{"compound": "the reaction CH3CH2I* → CH3CHI* + H* on Ru(0001) precovered with 0.6 cymene per nm²", "system": "1.59 nm² cell, cymene: p-cymene", "method": "harmonic transition-state theory on RPBE//rev-vdW-DF2", "remark": "any barrier to entering the layer is left out; only an estimate, as no saddle converged; further bonds break past the saddle", "log10 of the reactive sticking coefficient at 300 °C, neglecting site blocking by the layer": -14.8}